Computed values

DFT-PBEsol gives NiPd2Fe [P4/mmm] an incompressibility of 203 GPa.

BEEF-vdW gives triclinic C8H6N2O2Se4 [P-1, triclinic] a mean atomic volume of 15.2 Å³/atom.

DFT (LDA) predicts that rhombohedral PdNiF6 [R-3, rhombohedral] (spins up-down-up-down) has a net magnetic moment μ of 0.00 Bohr magnetons per atom. As measured, PdNiF6 (LiSbF6 type, R-3) has a saturation moment per atom of 0.177 μB (4.2 K, magnetization vs 1/H).

mBEEF gives tetragonal ordered Hf0.5Zr0.5Pt6In [I4/mmm, tetragonal] (+1.5% biaxial strain in the (110) plane) an average DOS within approximately ±0.4 eV of the Fermi level of 0.481 states/eV per atom.